HSE06 gives Al2Ga2B2AsP5 in C2 a density of 3.511 g/cm³, a mean distance to the nearest neighbour of 2.209 Å, a lattice constant a of 5.122 Å, a lattice constant b of 16.04 Å, a lattice constant c of 5.122 Å and a β of the conventional cell of 90.26 °.
HSE06 predicts that InAlZnSiN4 in I-4 has a density of 5.290 g/cm³, a mean distance to the nearest neighbour of 1.859 Å, a mean distance from Al to its 4 nearest neighbours of 1.882 Å and a mean distance from In to its 4 nearest neighbours of 2.129 Å.
r2SCAN gives AuAg5O4 in C2/m a density of 8.029 g/cm³, a mean distance to the nearest neighbour of 2.020 Å, a lattice constant a of 9.482 Å, a lattice constant b of 6.441 Å, a lattice constant c of 6.137 Å and a β of the conventional cell of 118.0 °.
r2SCAN gives ZnBeSiGeAs4 in C2 a density of 4.763 g/cm³, a mean distance to the nearest neighbour of 2.335 Å, a lattice constant a of 7.783 Å, a lattice constant b of 10.93 Å, a lattice constant c of 12.31 Å and a β of the conventional cell of 108.4 °.
r2SCAN gives Ni2PtRh5 in Cm a density of 12.86 g/cm³, a mean distance to the nearest neighbour of 2.631 Å, a lattice constant a of 17.45 Å, a lattice constant b of 2.674 Å, a lattice constant c of 4.596 Å and a β of the conventional cell of 95.05 °.
r2SCAN predicts that Sc6As2SeS in Pm has a density of 4.175 g/cm³, a mean distance to the nearest neighbour of 2.634 Å, a lattice constant a of 7.453 Å, a lattice constant b of 3.721 Å, a lattice constant c of 7.653 Å and a β of the conventional cell of 96.08 °.
HSE06 gives Mg5STeSe3 in Cm a density of 3.213 g/cm³, a mean distance to the nearest neighbour of 2.549 Å, a lattice constant a of 22.10 Å, a lattice constant b of 4.233 Å, a lattice constant c of 5.945 Å and a β of the conventional cell of 105.6 °.
r2SCAN predicts that AlVTi4 in Amm2 has a density of 4.611 g/cm³, a mean distance to the nearest neighbour of 2.775 Å, a lattice constant a of 3.884 Å, a lattice constant b of 3.962 Å, a lattice constant c of 12.61 Å and a mean distance from V to its 8 nearest neighbours of 2.802 Å.
r2SCAN predicts that In3TeSeS2 in P-1 has a density of 5.761 g/cm³, a mean distance to the nearest neighbour of 2.716 Å, a lattice constant a of 6.816 Å, a lattice constant b of 7.892 Å, a lattice constant c of 7.979 Å and a mean distance from Se to its 4 nearest neighbours of 2.797 Å.
r2SCAN gives Bi2Y6SbO6 in Fmmm a density of 6.474 g/cm³, a mean distance to the nearest neighbour of 2.481 Å, a lattice constant a of 5.460 Å, a lattice constant b of 13.42 Å, a lattice constant c of 16.37 Å and a mean distance from Bi to its 20 nearest neighbours of 3.733 Å.
r2SCAN predicts that V3SeS3 in Cm has a density of 4.530 g/cm³, a mean distance to the nearest neighbour of 2.416 Å, a lattice constant a of 12.99 Å, a lattice constant b of 3.405 Å, a lattice constant c of 6.144 Å and a β of the conventional cell of 117.8 °.
PBEsol gives SnAg2BaTe2SSe in P1 a density of 5.980 g/cm³, a mean distance to the nearest neighbour of 2.644 Å, a lattice constant a of 6.498 Å, a lattice constant b of 6.597 Å, a lattice constant c of 6.933 Å and a mean distance from S to its 2 nearest neighbours of 2.480 Å.